Simulation summary

Formula, Space group, Method, Remark, Result, experiment
beta-WB, -, optB86b-vdW, -, E_form -0.35 eV per atom, WB (I41/amd): formation enthalpy = -0.369 eV/atom (298 K)
Ti2AlO5, C2/m, DFT (r2SCAN), the magnetic order is undecided, net magnetic moment μ 0.12 μB/atom, -
Cd2GeS4, I-42m, DFT (r2SCAN), -, calculated density 3.98 g/cm3; decomposition energy ΔEd (compound minus competing phases) -4 meV per atom; atomization energy per atom 3.17 eV per atom, -
Li4ScPd3, P4mm, DFT (r2SCAN), -, volume 15.5 Å3/atom, -